First-principles data

Task: estimate the HSE06 ΔSCF on r²SCAN+rVV10 geometries result for a Ti atom (in C9H21O3Ti; bonded to 3 O, and to 3 O of the surface) of the adsorbed product of the step O-H* + Ti(OiPr)4 → O-Ti(OiPr)3* + iPrOH on (010)-oriented β-Ga<sub>2</sub>O<sub>3</sub> with a hydroxylated surface (terminal OH: 5.8 × 10¹⁴ cm⁻², bridging OH: 5.8 × 10¹⁴ cm⁻²) (adsorbed at a surface density of 0.73 × 10¹⁴ per cm²) (remark: its lab check passed, but had no case like this; its calibration, in a metal, may not carry over; the product may have lower forms; less sure for a transition metal in a compound).
Answer: Ti 2p3/2 core ionization energy (relative to the vacuum level of the surface with no adsorbate, calibrated using one experimental peak) 463.25 eV